Computed values

We ran LAK on r2SCAN geometries on a Zn atom (bonded to 4 O; 2.49 Å from the defect) at interstitial H (charge +1; as a hydroxyl; nearest metals Ga at 2.5 Å, Zn at 2.5 Å, Ga at 2.7 Å, Ga at 3.4 Å and In at 3.4 Å) in amorphous InGaZnO₄ cooled from the melt at 270 K/ps (remark: such values missed their lab check; a learned potential made the glass) and found that its nuclear quadrupole coupling constant C_Q of ⁶⁷Zn is -21.5 MHz.